Simulation summary

gaseous Ta(NtBu)H, name: (tert-butylimido)hydridotantalum by B2GP-PLYP-D3(BJ)//ωB97X-D3(BJ) (remark: not checked against measurements; a ground state's spin is unsure; lacks the spin-orbit correction) → vertical ionization energy 6.48 eV, adiabatic ionization energy 6.38 eV
a 5-atom Ir cluster on β-Si3N4(10-10) with 4.5 NH2 and 4.5 NH per nm², lowest form found, unreacted with the surface by rev-vdW-DF2 (remark: the same calculation in r2SCAN+rVV10 missed its lab check; may include a change of the surface itself; rests on an intact structure that is metastable against reacting with the surface) → energy per atom relative to the bulk metal 2.81 eV, binding energy per atom against free atoms (positive if bound) 4.90 eV
4H-SiC, point defect W_Si, on the quasi-cubic site of Si, net spin 0 μB at charge +2 and 1 μB at charge +1 by r2SCAN (remark: from an extrapolated curve; such barriers missed their lab check, and real ones can be far lower) → classical capture barrier from the configuration-coordinate curves (electron capture at charge +2) 2.07 eV
cubic Ir (Fm-3m, No. 225), migration of a substitutional W impurity atom into a neighboring V_Ir, 2.72 Å jump with fractional vector 0, 0.5, 0.5 by r2SCAN (remark: not checked against measurements) → energy barrier 3.13 eV
aqueous [BiCl(OH)(H2O)4]⁺, pentagonal pyramidal, singlet by ωB97M-V/SMD//B3LYP-D4 with 12 explicit outer waters → total intrinsic atomic orbital charge on the outer waters 0.23 e
gaseous SiF(NH3), name: amminefluorosilicon by binary-encounter-Bethe (BEB) theory on Hartree-Fock orbitals with an ωB97M-V threshold (remark: not checked against measurements) → total electron-impact ionization cross section at 50 eV 7.73 Å², total electron-impact ionization cross section at 70 eV 7.93 Å², total electron-impact ionization cross section at 100 eV 7.60 Å², total electron-impact ionization cross section at 200 eV 5.98 Å², total electron-impact ionization cross section at 500 eV 3.53 Å², total electron-impact ionization cross section at 1000 eV 2.15 Å²
pair of neutral Ni and Rb atoms in vacuum, lowest electronic state found, relative to the separate atoms by scalar-relativistic LDA (remark: not checked against measurements) → interaction energy (1.2 Å apart) 37.75 eV, interaction energy (1.3 Å apart) 22.45 eV, interaction energy (1.4 Å apart) 12.81 eV, interaction energy (1.5 Å apart) 6.800 eV, interaction energy (1.6 Å apart) 3.121 eV, interaction energy (1.8 Å apart) -0.327 eV
Sn-doped InAs (F-43m, 5.6×10²⁰ cm⁻³, 3.12% of In sites substituted), periodic array of neutral dopants, at the undoped r2SCAN+rVV10 lattice, no spin-orbit coupling by TASK on r2SCAN geometries (remark: not checked against measurements) → dopant scattering potential for electrons (rms matrix element times cell volume, between states 0.90 Å⁻¹ apart and 1.27 eV from the band edge) 200 eV Å³
clean NiO(100), reaction Ni(HCOO)2* + 2 H* (on O) → Ni vacancy holding 2 H + Ni(HCOO)2(g) at a top Ni atom (originally bonded to 5 O), 1.38 nm² cell by r2SCAN+rVV10 (remark: not checked against measurements; another spin state is close in energy) → desorption energy of the etch product 3.41 eV
OH-terminated amorphous HfO2 (6.7 OH nm⁻²), Al atom (bonded to 3 C, and to O of the surface) of intact adsorbed AlEt3, coverage 0.84 per nm² by HSE06 ΔSCF on r2SCAN+rVV10 geometries (remark: not checked against measurements; one small patch, and a learned potential made the glass) → core-level Al 2p3/2 binding-energy shift (relative to Al bonded to 3 C in gaseous AlEt3) -2.70 eV
Ru2Si (Pnma), randomly placed Si atoms on Ru sites, 6.2 per 100 lattice sites, or 9% of the Ru sites by r2SCAN on PBEsol geometries → rough share of the projected density of states at the Fermi level (on Si) 2 %, rough share of the projected density of states at the Fermi level (on Ru) 98 %
GaN, Mg_Ga-B_Ga pair, charge -1, atom: B with 4 N at 1.59 to 1.70 Å, part of the defect by HSE06 ΔSCF on r2SCAN geometries (remark: such values missed their lab check, which had only other elements) → core-level B 1s binding-energy shift (relative to B on Ga's site at charge 0) -0.51 eV
amorphous oxide of In and Ga in the atomic ratio 3:1, O atom (bonded to 4 In; 2.95 Å from the defect) at interstitial H (charge -1; as H on metal; nearest metals In at 1.8 Å, In at 2.1 Å, In at 3.1 Å, In at 3.5 Å and In at 3.7 Å) by LAK on r2SCAN geometries (remark: such values missed their lab check; a learned potential made the glass; usually not the lowest form at this charge; the sign means little, as η is near 1) → quadrupole coupling C_Q of ¹⁷O 2.44 MHz
the aqueous cleavage of the Si-Si bond of SiH2(OH)-SiH2BH3⁻ (a cluster model of boron-doped silicon) by OH⁻, 3 further explicit waters, etchant at 1 mol/L, associative path by r2SCAN-D4/SMD//B3LYP-D4 (remark: this method missed its lab check; continuum solvation is poor at so high a charge; B3LYP-D4 and ωB97M-V disagree, so the saddle may be misplaced) → Gibbs energy barrier at 25 °C (largest rise from the reactants or any minimum reached first) 93.9 kJ/mol, log10 of the Eyring rate per bond in s⁻¹ (25 °C, 1 mol/L of etchant) -3.7
a regular Al-O bond near the interface of amorphous Al2O3 on amorphous In3GaZn2O8, 0.0 Å into the amorphous Al2O3 from interface 1, total charge 0, reaction: among the atoms of Al-O + H2, a step that breaks In-O, In-O, Zn-O, O-Al, O-Al, Al-O and H-H and forms Ga-H, Ga-O, In-H, Zn-O, Zn-O, O-Al, O-H and Al-O by r2SCAN (remark: one path at one site in one model; may include a change elsewhere in the stack; not checked against measurements) → reaction energy (final less initial state) 0.38 eV
tetragonal SrAg2Si2 (I4/mmm, No. 139) by r2SCAN+SOC + Boltzmann transport (remark: the same calculation in r2SCAN missed its lab check) → electron mean free path at 295 K, as ρλ over the phonon-limited resistivity (along a) 14.6 nm, electron mean free path at 295 K, as ρλ over the phonon-limited resistivity (along c) 16.4 nm, current-weighted electron mean free path at 295 K (along a) 15.2 nm, current-weighted electron mean free path at 295 K (along c) 16.4 nm
MoSi2 (I4/mmm), (110) surface, C11b structure, 15.8 Å slab, relaxed in the 1×1 cell, cut between atomic planes 2.26 Å apart, with Mo and Si outermost on both sides, for the Si atom 2.23 Å below the outermost atom by r2SCAN → outward displacement from the bulk site 0.02 Å, lateral displacement from the bulk site 0.00 Å, Bader charge -0.03 e, shortest Si-Mo distance 2.508 Å
amorphous SiOₓ with x = 1.5 (modelled as Si44O66), reaction Si-O + HF → Si-F + H-O of one molecule with one Si-O bond, at one 1.66 Å bond picked for a low transition state, with the attacked Si bonded to 3 O and 1 Si, and the leaving O to 2 Si at an angle of 121° to the bond by r2SCAN+rVV10 (remark: the glass is a bond-switching model) → zero-point correction to the energy of the molecule beside the bond before it reacts (relative to the free gas and the empty glass) 0.07 eV, zero-point correction to the reaction energy (from the free gas and the empty glass) 0.10 eV
O on N's site in a stack of monoclinic HfO2(010) between TiN(001) electrodes with 3.7 more O per nm², in the electrode's outer plane at interface 1, at a site bonded to 5 Ti, 9.4×10¹³ per cm² by r2SCAN (remark: one site in one model) → length of the O atom's shortest bond, to Ti 2.1 Å, Bader charge of the O atom -1.38 e
B-doped rutile TiO2 with 2 B replacing Ti and 1 O vacancy per 16 formula units, lowest arrangement found, stress-free, space group P1, the ideal rutile cell's axes a ≤ b, single domain at 0 K and fixed strain by LDA (remark: the same calculation in r2SCAN+rVV10 missed its lab check; the cell is polar, so this may be a frozen ferroelectric's response; undoped rutile TiO2 comes out much too soft) → lowest principal static permittivity 60.0, middle principal static permittivity 75.6, highest principal static permittivity 80.5
amorphous InGaZnO4 with 6.9 OH per nm², surface O atom (bonded to H and In, and to Ga of the adsorbate; 0.1 Å above the adsorbate-free surface's top heavy atom) beside reacted GaMe3 (split into C2H6Ga (on O) and CH3 (on Ga)), coverage 0.86 per nm² by r2SCAN on r2SCAN+rVV10 geometries (remark: one small patch, and a learned potential made the glass; the surface is metastable, as it has a lower form; other products may be lower) → Bader charge of O (ground state) -1.29 e, Bader charge of O (with the core hole, counting its charge) -0.81 e
C substituting for Si at the coincidence interface of Si-terminated NiSi2(111) with Ti-terminated TiN(111), one solute atom per 0.88 nm², matched at 7:12 surface cells, rotated by 10.9°, TiN strained by -2.8% and -2.8% by RPBE (remark: not checked against measurements; an idealized interface, with no sites tried inside the TiN) → segregation energy from a substitutional site in bulk NiSi2 (negative if bound) (most stable site) -1.98 eV
methylated amorphous SiO2 with 2.8 × 10¹⁴ Si-CH3/cm² and 1.4 × 10¹⁴ OH/cm² (SiOCH model), MoO2Br2 adsorbed, 1.45 nm² cell by ωB97M-V//r2SCAN+rVV10 (remark: not checked against measurements; one patch of a glass that a learned potential made; the slab may have a lower form) → molecular adsorption energy (negative if bound) -0.72 eV
hydrogenated amorphous silicon carbide (a-SiC:H, 42 at.% H, Si40C44H60 cell), reaction Si-C + H2O → Si-OH + H-C of one molecule with one Si-C bond, at one 1.91 Å bond picked for a low product, with the attacked Si bonded to 1 H and 3 C, and the leaving C to 1 H and 3 Si at angles of 101°, 103° and 131° to the bond by PBE0-D3(BJ) on r2SCAN+rVV10 geometries (remark: not checked against measurements; the glass is a bond-switching model) → energy of the molecule beside the bond before it reacts (relative to the free gas and the empty glass) -0.15 eV